Computed values

* cubic ReMgSr2O6 (space group Fm-3m, #225): DFT (r2SCAN) (remark: doubtful) density of states within about 0.4 eV of the Fermi level 0.281 states/eV per atom, spin polarisation near the Fermi level 91.07 %